With HISS, we obtain for near-interface oxygen vacancy in a-SiO2/a-InGaZnO4 (z = 4.1 Å into a-SiO2 (z = 0 at interface 1), bonding neighbors: 2 Si) (remark: one site in one model; shallow levels aren't counted) a stable charge across the gap of amorphous InGaZnO4 of 2 e.
With HSE06, we obtain for an O vacancy with added 2 F near the interface of amorphous Al2O3 on amorphous InGaZnO4 (0.6 Å into the amorphous Al2O3 from interface 1) (remark: one site in one model; shallow levels aren't counted; includes a wider rearrangement of the stack) a stable charge across the gap of amorphous InGaZnO4 of 0.00 e.
Calculations on Sn on Ga's site near the interface of amorphous HfO2 on amorphous InGaZnO4 (2.9 Å into the amorphous InGaZnO4 from interface 1) with r2SCAN (remark: one site in one model; shallow levels aren't counted) yield a stable charge across the gap of amorphous InGaZnO4 of 1 e.